rhombohedral Cd₄MgSe₅ [R3m], +2.4% equibiaxial strain in (0001) by DFT (LDA) → computed band gap 0.49 eV
orthorhombic Ag₃Ru₃W₂ [Amm2], in the W₂Ru₃Ir₃ lattice by DFT-HSE06 → computed band gap 0.00 eV
monoclinic HfSn₂GeN₄ [Cm] by DFT-HSE06 → computed band gap 1.84 eV
hexagonal WZnN₂ [P6₃/mmc], -2.25% biaxial strain in (101̄0), no Poisson relaxation by DFT-HSE06 → computed band gap 1.10 eV